Computed values

1. CuGePS (R3m): SevenNet-l3i5 (machine-learned potential) elastic constant C44 25.39 GPa, Poisson's ratio νH in the Hill approximation 0.327, aggregate compressional wave velocity VP 5.060 km s⁻¹, transverse elastic wave velocity in the polycrystal 2.568 km s⁻¹, elastic-constant Debye temperature TD 320.3 K
2. Cu2CrS4 (P-42m): r²SCAN+rVV10 elastic constant C44 8.37 GPa, Poisson's ratio νH in the Hill approximation 0.262
3. Ni₃In₂ (P6₃/mmc): MACE-MPA-0 (machine-learned potential) elastic constant C44 37.77 GPa, Poisson's ratio νH in the Hill approximation 0.284, aggregate compressional wave velocity VP 4.282 km s⁻¹, transverse elastic wave velocity in the polycrystal 2.351 km s⁻¹, elastic-constant Debye temperature TD 312.4 K
4. ordered K₁.₅Na₁.₅Bi (P3m1): DFT-PBEsol elastic constant C44 6.38 GPa, Poisson's ratio νH in the Hill approximation 0.261, aggregate compressional wave velocity VP 2.729 km s⁻¹, transverse elastic wave velocity in the polycrystal 1.552 km s⁻¹, elastic-constant Debye temperature TD 154.4 K
5. B82-Zr₂Al: PET-OMAD-S (machine-learned potential) elastic constant C44 48.43 GPa, Poisson's ratio νH in the Hill approximation 0.287, aggregate compressional wave velocity VP 5.311 km s⁻¹, transverse elastic wave velocity in the polycrystal 2.901 km s⁻¹, elastic-constant Debye temperature TD 355.1 K
6. GaGeO₃ (P3̄1m): MACE-MPA-0 (machine-learned potential) elastic constant C44 45.89 GPa, Poisson's ratio νH in the Hill approximation 0.299, aggregate compressional wave velocity VP 6.524 km s⁻¹, transverse elastic wave velocity in the polycrystal 3.490 km s⁻¹, elastic-constant Debye temperature TD 493.8 K
7. Cr4AlTe8 (F-43m): DFT-PBEsol elastic constant C44 9.97 GPa, highest spin magnetic moment among all atomic sites 2.928 μB, Poisson's ratio νH in the Hill approximation 0.374, aggregate compressional wave velocity VP 2.989 km s⁻¹, transverse elastic wave velocity in the polycrystal 1.341 km s⁻¹, elastic-constant Debye temperature TD 151.7 K
8. ordered PbSn₂S₁.₅Se₁.₅ (P3̄m1): DFT-PBEsol elastic constant C44 50.61 GPa, Poisson's ratio νH in the Hill approximation 0.266, aggregate compressional wave velocity VP 3.896 km s⁻¹, transverse elastic wave velocity in the polycrystal 2.198 km s⁻¹, elastic-constant Debye temperature TD 247.1 K